DFT results

YSc5Ag4 in P4/mmm / DFT (r2SCAN) / average volume per atom: 21.7 Å3/atom